{"formula": "Tb4TeS3", "sg": "P63/mmc", "case": "(20-23) surface", "xc": "r²SCAN+rVV10", "surface energy [J/m2]": 1.18}
{"formula": "BaMg4Si2(131)", "sg": "Cmmm", "xc": "r2SCAN", "surface energy [J/m2]": 0.77}
{"formula": "Ag2MgSiTe4(121)", "sg": "I-4", "xc": "r2SCAN", "remark": "may be polar", "surface energy [J/m2]": 0.36}
{"formula": "La2CdO4(100)", "sg": "Fd-3m", "xc": "r2SCAN", "surface energy [J/m2]": 0.64}
{"formula": "lanthanum sulfide(10-1)", "sg": "P2_1/m", "xc": "r2SCAN", "surface energy [J/m2]": 0.66}
{"formula": "Li2MgGeTe4(101)", "sg": "I-42m", "xc": "r2SCAN", "remark": "may be polar", "surface energy [J/m2]": 0.40}
{"formula": "trigonal yttrium oxyfluoride(0001)", "xc": "r²SCAN+rVV10", "surface energy [J/m2]": 0.68}
{"formula": "ZnGeAsP", "sg": "I212121", "case": "(012) surface", "xc": "r2SCAN", "surface energy [J/m2]": 0.82}
{"formula": "LaAgIn5", "sg": "P4/mmm", "case": "(112) surface", "xc": "r²SCAN+rVV10", "surface energy [J/m2]": 0.79}
{"formula": "KInSe2(101)", "sg": "I-42d", "xc": "r2SCAN", "surface energy [J/m2]": 0.34}
{"formula": "Ti2V3C4(001)", "sg": "C2/m", "xc": "r2SCAN", "surface energy [J/m2]": 2.54}
{"formula": "strontium pyroniobate(201)", "sg": "P-1", "xc": "r2SCAN", "surface energy [J/m2]": 0.72}